{"compound": "Pd-Au compound PdAu", "system": "(100)-oriented slab, about 9 Å thick ({0001} on the underlying hexagonal axes)", "method": "DFT (LDA)", "calculated Eg [eV]": 0.0}